Simulation summary

Pb2Ru2Hf3 (I4/mmm, No. 139) | DFT (r2SCAN) | calculated density 12.82 g/cc | energy relative to competing phases 115 meV per atom | E_coh per atom 5.74 eV atom⁻¹ | DOS at the Fermi level 0.74 per eV per atom